BLYP predicts that tetragonal silver copper vanadium selenide AgCu2VSe4 in P-42m has an E_f of -0.46 eV atom⁻¹.